Computed values

Compound & Symmetry & Method & Remark & Total magnetic moment per atom [μB/atom] \\
\hline
TiRu3Ge2 & P-3m1 & revTPSS & - & 0.00 \\
BaSbTe2F & P4/nmm & vdW-DF3-opt2 & - & 0.00 \\
hexagonal C$_4$Mo$_2$Rh$_3$Ti$_2$V & #194 & r²SCAN & the magnetic order is undecided & 0.11 \\
Lu3Pd5 & Cmcm & r2SCAN+rVV10 & - & 0.00 \\
cubic Ge$_3$Lu$_4$ & #220 & r²SCAN & - & 0.00 \\
tetragonal La$_2$Sb$_2$Se$_3$Sn & #129 & PBEsol & - & 0.00 \\
tetragonal MnSiTb & #129 & r²SCAN & 4f moments left out & 0.00 \\
trigonal Li$_2$Sb$_3$Sc$_6$Se$_6$ & #162 & PBEsol & - & 0.00 \\
monoclinic B$_2$O$_6$U & #15 & r2SCAN+rVV10 & - & 0.00 \\
Hf2Sb & I4/mmm & PBEsol & - & 0.00 \\
monoclinic Cs$_{20}$Cu$_8$Li$_2$MoNb$_8$Te$_{40}$Ti & #5 & r²SCAN & - & 0.00 \\
monoclinic CrLiNi$_4$O$_6$ & #12 & r2SCAN+U+rVV10 & - & 0.00 \\